First-principles data

[DFT (PBEsol)] In4CdSb4S (R3m, no. 160), (11-20) surface, 6.8 Å film: electron affinity = 4.39 eV
[r2SCAN meta-GGA] AlGaPAs (P3m1, no. 156): volume = 21.6 Å³ per atom
[HSE06 hybrid DFT] Sc3CoZn2 (P4/mmm), (110) surface, 4.5 Å film (remark: doubtful: it includes the strain energy of another functional's geometry): surface energy = 1.54 J/m²
[r2SCAN meta-GGA] GaRu2V (Fm-3m, no. 225), (110) surface, 6.3 Å film: work function = 4.68 eV
[r2SCAN meta-GGA] Cu4Pt2La3, thin film exposing the (001) face, about 8 Å thick ({10-11} on the underlying hexagonal axes), with Ni for the outermost Cu: density of states within about 0.2 eV of the Fermi level = 0.385 states/eV per atom
[HISS] W2NbTa (F-43m, no. 216): density of states within about 0.4 eV of the Fermi level = 0.630 states/eV per atom, shear modulus (Hill average) = 59.91 GPa, Young's modulus (Hill average) = 167.3 GPa, elastic constant C11 = 398.4 GPa, elastic constant C12 = 204.3 GPa, elastic constant C44 = 42.94 GPa
[revTPSS] PdFe2B2 (P4/mbm, no. 127): net moment = 0.88 μB per atom
[HSE06 hybrid DFT] ThCs2Br6 (Fm-3m, no. 225): energy of formation = -2.07 eV per atom